{"formula": "SrCuCr2O8", "sg": "P-1, no. 2", "xc": "r2SCAN+U", "depth of the opposite-spin VBM below the overall VBM [eV]": 0.10, "fully spin-polarised energy range at the bottom of the conduction band [eV]": 0.71}
{"formula": "YZnInSe3", "sg": "Cmcm, no. 63", "xc": "r2SCAN+rVV10", "Y 4d electron count per atom (filled states)": 1.9, "Zn 3d electron count per atom (filled states)": 10, "DOS-weighted average of E − E_VBM over occupied Zn 3d states [eV]": -7.21, "In 5s electron count per atom (filled states)": 1.9, "DOS-weighted average of E − E_VBM over occupied In 5s states [eV]": -3.05, "In 5p electron count per atom (filled states)": 0.9}
{"formula": "Ti4Ni15Sb", "sg": "P4/mmm, no. 123", "xc": "DFT-r2SCAN", "resistivity × MFP, worst axis [×10⁻¹⁶ Ω m²]": 365}
{"formula": "Sr2P7I", "sg": "P213, no. 198", "xc": "r2SCAN+rVV10", "mean Bader charge on strontium atoms [e]": 1.52, "mean Bader charge on phosphorus atoms [e]": -0.33, "mean Bader charge on iodine atoms [e]": -0.72}
{"formula": "ErZnTl", "sg": "P63/mmc, no. 194", "xc": "DFT-r2SCAN", "NN Zn–Tl separation [angstrom]": 2.66, "NN Er–Tl separation [angstrom]": 3.22}
{"formula": "SrNiUSe3", "sg": "Cmcm", "xc": "DFT-r2SCAN", "mean Bader charge on strontium atoms [e]": 1.51, "mean Bader charge on nickel atoms [e]": 0.12, "mean Bader charge on uranium atoms [e]": 1.84, "mean Bader charge on selenium atoms [e]": -1.16}
{"formula": "CrFeIr6", "sg": "P-6m2, no. 187", "xc": "DFT-r2SCAN", "Cr 3d partial density of states at the Fermi level per eV per Cr atom": 0.92, "Fe 3d partial density of states at the Fermi level per eV per Fe atom": 0.56, "Ir 5d partial density of states at the Fermi level per eV per Ir atom": 0.74}
{"formula": "Na3ZrV2S6", "sg": "C2/m, no. 12", "xc": "DFT-r2SCAN", "mean atomic spin moment of vanadium including its induced spin density [μB]": 2.5}
{"formula": "SrMgCl4", "sg": "I41/a, no. 88", "xc": "r2SCAN+rVV10", "absolute value of the nuclear quadrupole coupling constant of magnesium [MHz]": 4.17, "highest pure quadrupole resonance frequency of magnesium [MHz]": 1.25, "EFG Vzz (Cl) [×10²¹ V/m²]": 5.72, "ηQ(Cl)": 0.74, "absolute value of the nuclear quadrupole coupling constant of chlorine [MHz]": 11.3, "highest pure quadrupole resonance frequency of chlorine [MHz]": 6.14}
{"formula": "ScTi3Sn2N2", "sg": "P3m1, no. 156", "xc": "DFT-r2SCAN", "L* value": 77, "a* value": -2, "CIE 1976 b* coordinate": 6, "chroma in the CIE L*a*b* colour space": 6}
{"formula": "La3Cu2Ga4", "sg": "C2/m, no. 12", "xc": "DFT-r2SCAN", "La 5d partial density of states at the Fermi level per eV per La atom": 0.79, "La 4f partial density of states at the Fermi level per eV per La atom": 0.087, "Cu 3d partial density of states at the Fermi level per eV per Cu atom": 0.13, "Ga 4s partial density of states at the Fermi level per eV per Ga atom": 0.025, "Ga 4p partial density of states at the Fermi level per eV per Ga atom": 0.60}
{"formula": "W4BeB3", "sg": "Pmm2", "xc": "DFT-r2SCAN", "W 5d partial density of states at the Fermi level per eV per W atom": 0.60, "B 2p partial density of states at the Fermi level per eV per B atom": 0.094}